Simulation summary

LaS₄Y₂ in Cmcm; r2SCAN; shear modulus G 38.8 GPa; elastic modulus 100 GPa; Poisson ratio 0.29; ρ_calc 4.39 g/cm3; bulk modulus B 78.0 GPa; universal elastic anisotropy (AU) 0.33
MoRh₂V₅ in Amm2; r2SCAN; shear modulus G 92.3 GPa; elastic modulus 241 GPa; Poisson ratio 0.31; ρ_calc 8.50 g/cm3; bulk modulus B 208 GPa; universal elastic anisotropy (AU) 0.17
Ni2MnGe in P4/mmm; r2SCAN; shear modulus G 70.4 GPa; elastic modulus 185 GPa; Poisson ratio 0.31; ρ_calc 8.40 g/cm3; bulk modulus B 162 GPa; universal elastic anisotropy (AU) 1.2
Sb₂Ta₃V₃ in R32; r2SCAN; shear modulus G 88.1 GPa; elastic modulus 229 GPa; Poisson ratio 0.30; ρ_calc 11.7 g/cm3; bulk modulus B 190 GPa; universal elastic anisotropy (AU) 0.54
La₆PS₂Te₃ in C2/m; r²SCAN+rVV10; shear modulus G 37.9 GPa; elastic modulus 96.3 GPa; Poisson ratio 0.27; ρ_calc 6.11 g/cm3; bulk modulus B 69.7 GPa; universal elastic anisotropy (AU) 1.8
neodymium monotelluride (NdTe) in Fm-3m; r²SCAN+rVV10; shear modulus G 24.6 GPa; elastic modulus 65.6 GPa; Poisson ratio 0.33; ρ_calc 7.13 g/cm3; bulk modulus B 65.5 GPa; universal elastic anisotropy (AU) 9.2 [lab value: density 7.4 g/cm³ (cubic, theoretical density)]
ZrTaGe2Sb2 in P4mm; r2SCAN; shear modulus G 82.3 GPa; elastic modulus 201 GPa; Poisson ratio 0.22; ρ_calc 9.12 g/cm3; bulk modulus B 120 GPa; universal elastic anisotropy (AU) 0.16
Ga₈PtSc₂ in P4/mmm; r2SCAN; shear modulus G 37.1 GPa; elastic modulus 98.3 GPa; Poisson ratio 0.32; ρ_calc 7.42 g/cm3; bulk modulus B 92.6 GPa; universal elastic anisotropy (AU) 0.53